We ran r2SCAN on tetragonal Cu2 Ga1 P4 Sn1 [I-4, No. 82] and found that its phonon-limited in-plane resistivity ρ_ab at 300 K is 33.47 uOhm cm, its phonon-limited resistivity along the c axis at 300 K is 25.91 uOhm cm, its λ is 0.542 and its mean free path l_e of conduction electrons at 300 K is 7.398 nm.

We ran PBEsol on tetragonal Cu3 Zn1 [I4/mmm, No. 139] and found that its phonon-limited in-plane resistivity ρ_ab at 300 K is 2.740 uOhm cm, its phonon-limited resistivity along the c axis at 300 K is 2.629 uOhm cm, its λ is 0.191 and its mean free path l_e of conduction electrons at 300 K is 25.78 nm.

We ran r2SCAN on MoGaSb [I4mm] (on the lattice of MoAlSb) (remark: doubtful) and found that its phonon-limited in-plane resistivity ρ_ab at 300 K is 43.91 uOhm cm, its phonon-limited resistivity along the c axis at 300 K is 38.81 uOhm cm, its λ is 0.094 and its mean free path l_e of conduction electrons at 300 K is 21.49 nm.

We ran r2SCAN on tetragonal Ag2 Ga1 La1 Pt1 [I4mm, No. 107] and found that its phonon-limited in-plane resistivity ρ_ab at 300 K is 23.20 uOhm cm, its phonon-limited resistivity along the c axis at 300 K is 22.23 uOhm cm, its λ is 0.293 and its mean free path l_e of conduction electrons at 300 K is 9.320 nm.

We ran r2SCAN on rhombohedral Ga3 Hf2 Zn1 [R-3m, No. 166] and found that its phonon-limited in-plane resistivity ρ_ab at 300 K is 19.05 uOhm cm, its phonon-limited resistivity along the c axis at 300 K is 22.64 uOhm cm, its λ is 0.162 and its mean free path l_e of conduction electrons at 300 K is 11.07 nm.

We ran r2SCAN on tetragonal Al5 Rh1 [P4/mmm, No. 123] and found that its phonon-limited in-plane resistivity ρ_ab at 300 K is 7.066 uOhm cm, its phonon-limited resistivity along the c axis at 300 K is 10.23 uOhm cm, its λ is 0.386 and its mean free path l_e of conduction electrons at 300 K is 13.58 nm.

We ran r2SCAN on YMg3 [P63/mmc] (on the lattice of YAl3) and found that its phonon-limited in-plane resistivity ρ_ab at 300 K is 40.65 uOhm cm, its phonon-limited resistivity along the c axis at 300 K is 25.62 uOhm cm, its λ is 0.330 and its mean free path l_e of conduction electrons at 300 K is 5.706 nm.

When trigonal C1 N1 Sb2 Ti4 [P-3m1, No. 164] is calculated with r2SCAN, the phonon-limited in-plane resistivity ρ_ab at 300 K is 19.55 uOhm cm, the phonon-limited resistivity along the c axis at 300 K is 39.33 uOhm cm, the λ is 0.415 and the mean free path l_e of conduction electrons at 300 K is 5.869 nm.

We ran PBEsol on hexagonal Al1 La1 Si1 [P63/mmc, No. 194] (with the lattice vectors of LaGaAl) and found that its phonon-limited in-plane resistivity ρ_ab at 300 K is 31.24 uOhm cm, its phonon-limited resistivity along the c axis at 300 K is 54.62 uOhm cm, its λ is 0.189 and its mean free path l_e of conduction electrons at 300 K is 11.60 nm.

We ran r2SCAN on tetragonal Ag2 Ca1 Zn2 [I4/mmm, No. 139] and found that its phonon-limited in-plane resistivity ρ_ab at 300 K is 10.21 uOhm cm, its phonon-limited resistivity along the c axis at 300 K is 9.198 uOhm cm, its λ is 0.358 and its mean free path l_e of conduction electrons at 300 K is 11.47 nm.

When tetragonal Sc1 Zr2 [I4/mmm, No. 139] is calculated with PBEsol (remark: doubtful), the phonon-limited in-plane resistivity ρ_ab at 300 K is 76.02 uOhm cm, the phonon-limited resistivity along the c axis at 300 K is 108.1 uOhm cm, the λ is 1.341 and the mean free path l_e of conduction electrons at 300 K is 1.388 nm.

We ran r2SCAN on hexagonal N1 P1 Ti2 [P63/mmc, No. 194] and found that its phonon-limited in-plane resistivity ρ_ab at 300 K is 21.64 uOhm cm, its phonon-limited resistivity along the c axis at 300 K is 21.19 uOhm cm, its λ is 0.148 and its mean free path l_e of conduction electrons at 300 K is 14.92 nm.

When hexagonal Ag1 In1 Ni2 [P63/mmc, No. 194] (with the lattice vectors of MgNi2In) is calculated with r2SCAN, the phonon-limited in-plane resistivity ρ_ab at 300 K is 12.72 uOhm cm, the phonon-limited resistivity along the c axis at 300 K is 11.33 uOhm cm, the λ is 0.301 and the mean free path l_e of conduction electrons at 300 K is 8.865 nm.

We ran r2SCAN on tetragonal Cd1 In2 La1 Zn1 [I4mm, No. 107] and found that its phonon-limited in-plane resistivity ρ_ab at 300 K is 17.24 uOhm cm, its phonon-limited resistivity along the c axis at 300 K is 58.91 uOhm cm, its λ is 0.333 and its mean free path l_e of conduction electrons at 300 K is 12.61 nm.

We ran r2SCAN on hexagonal Nb1 Ni1 P2 [P63/mmc, No. 194] and found that its phonon-limited in-plane resistivity ρ_ab at 300 K is 24.16 uOhm cm, its phonon-limited resistivity along the c axis at 300 K is 10.04 uOhm cm, its λ is 0.319 and its mean free path l_e of conduction electrons at 300 K is 9.209 nm.

When Hf2PdCu3 [P4mm] is calculated with r2SCAN, the phonon-limited in-plane resistivity ρ_ab at 300 K is 22.48 uOhm cm, the phonon-limited resistivity along the c axis at 300 K is 74.49 uOhm cm, the λ is 0.231 and the mean free path l_e of conduction electrons at 300 K is 9.666 nm.

When LaScSe2 [R-3m] (on the lattice of YScSe2) is calculated with PBEsol, the phonon-limited in-plane resistivity ρ_ab at 300 K is 18.83 uOhm cm, the phonon-limited resistivity along the c axis at 300 K is 17.02 uOhm cm, the λ is 0.395 and the mean free path l_e of conduction electrons at 300 K is 6.652 nm.

We ran r2SCAN on MgLa2N2 [I4/mmm] and found that its phonon-limited in-plane resistivity ρ_ab at 300 K is 132.7 uOhm cm, its phonon-limited resistivity along the c axis at 300 K is 58.66 uOhm cm, its λ is 0.848 and its mean free path l_e of conduction electrons at 300 K is 3.356 nm.

When MgIr4Zn2Ga [P4/mmm] is calculated with r2SCAN, the phonon-limited in-plane resistivity ρ_ab at 300 K is 4.729 uOhm cm, the phonon-limited resistivity along the c axis at 300 K is 5.092 uOhm cm, the λ is 0.206 and the mean free path l_e of conduction electrons at 300 K is 19.10 nm.

When rhombohedral Al3 Ge1 Sr2 [R-3m, No. 166] (with the lattice vectors of Sr2Al3Sn) is calculated with r2SCAN, the phonon-limited in-plane resistivity ρ_ab at 300 K is 35.04 uOhm cm, the phonon-limited resistivity along the c axis at 300 K is 43.13 uOhm cm, the λ is 0.695 and the mean free path l_e of conduction electrons at 300 K is 4.985 nm.

We ran r2SCAN on tetragonal B1 V1 [I41/amd, No. 141] and found that its phonon-limited in-plane resistivity ρ_ab at 300 K is 13.69 uOhm cm, its phonon-limited resistivity along the c axis at 300 K is 12.42 uOhm cm, its λ is 0.233 and its mean free path l_e of conduction electrons at 300 K is 11.11 nm. In experiments on B1 V1 (Cmcm), the resistivity is 35 μΩ cm (approximate). In experiments on B1 V1 (CrB type, Cmcm), the resistivity is 35 μΩ cm.

We ran r2SCAN on tetragonal Ca1 Ge1 N1 [P4/nmm, No. 129] and found that its phonon-limited in-plane resistivity ρ_ab at 300 K is 15.03 uOhm cm, its phonon-limited resistivity along the c axis at 300 K is 221.2 uOhm cm, its λ is 0.596 and its mean free path l_e of conduction electrons at 300 K is 8.588 nm.

When tetragonal Al6 Ti1 V1 [P4/mmm, No. 123] is calculated with r2SCAN, the phonon-limited in-plane resistivity ρ_ab at 300 K is 17.74 uOhm cm, the phonon-limited resistivity along the c axis at 300 K is 23.67 uOhm cm, the λ is 0.112 and the mean free path l_e of conduction electrons at 300 K is 14.87 nm.

We ran PBEsol on Ba2InO4 [I4/mmm] (remark: doubtful) and found that its phonon-limited in-plane resistivity ρ_ab at 300 K is 92.52 uOhm cm, its phonon-limited resistivity along the c axis at 300 K is 172.2 uOhm cm, its λ is 0.309 and its mean free path l_e of conduction electrons at 300 K is 2.491 nm.

We ran PBEsol on rhombohedral Al1 Ga2 Y4 [R-3m, No. 166] (remark: doubtful) and found that its phonon-limited in-plane resistivity ρ_ab at 300 K is 193.3 uOhm cm, its phonon-limited resistivity along the c axis at 300 K is 155.4 uOhm cm, its λ is 0.837 and its mean free path l_e of conduction electrons at 300 K is 1.738 nm.

When tetragonal Al1 Ga3 Sr1 [I4mm, No. 107] is calculated with PBEsol, the phonon-limited in-plane resistivity ρ_ab at 300 K is 14.76 uOhm cm, the phonon-limited resistivity along the c axis at 300 K is 46.69 uOhm cm, the λ is 0.328 and the mean free path l_e of conduction electrons at 300 K is 12.04 nm.

When tetragonal Ge1 Pt2 [I4/mmm, No. 139] (with the lattice vectors of Pt2Si) is calculated with r2SCAN, the phonon-limited in-plane resistivity ρ_ab at 300 K is 5.631 uOhm cm, the phonon-limited resistivity along the c axis at 300 K is 3.805 uOhm cm, the λ is 0.297 and the mean free path l_e of conduction electrons at 300 K is 31.34 nm.

We ran r2SCAN on rhombohedral Ag2 Au1 Mg4 [R-3m, No. 166] and found that its phonon-limited in-plane resistivity ρ_ab at 300 K is 5.390 uOhm cm, its phonon-limited resistivity along the c axis at 300 K is 11.52 uOhm cm, its λ is 0.200 and its mean free path l_e of conduction electrons at 300 K is 24.76 nm.

When tetragonal Co1 Ta2 [I4/mcm, No. 140] is calculated with PBEsol, the phonon-limited in-plane resistivity ρ_ab at 300 K is 38.45 uOhm cm, the phonon-limited resistivity along the c axis at 300 K is 38.77 uOhm cm, the λ is 0.442 and the mean free path l_e of conduction electrons at 300 K is 3.485 nm.

When tetragonal Pt1 Ru2 [I4/mmm, No. 139] is calculated with PBEsol, the phonon-limited in-plane resistivity ρ_ab at 300 K is 6.454 uOhm cm, the phonon-limited resistivity along the c axis at 300 K is 12.63 uOhm cm, the λ is 0.396 and the mean free path l_e of conduction electrons at 300 K is 7.753 nm.

We ran r2SCAN on tetragonal Nb2 Ta1 W3 [P4/mmm, No. 123] and found that its phonon-limited in-plane resistivity ρ_ab at 300 K is 5.772 uOhm cm, its phonon-limited resistivity along the c axis at 300 K is 7.012 uOhm cm, its λ is 0.388 and its mean free path l_e of conduction electrons at 300 K is 12.73 nm.

We ran PBEsol on tetragonal Ag2 Sr1 Y1 [P4/mmm, No. 123] (with the lattice vectors of SrCaAg2) and found that its phonon-limited in-plane resistivity ρ_ab at 300 K is 20.93 uOhm cm, its phonon-limited resistivity along the c axis at 300 K is 24.46 uOhm cm, its λ is 0.425 and its mean free path l_e of conduction electrons at 300 K is 5.994 nm.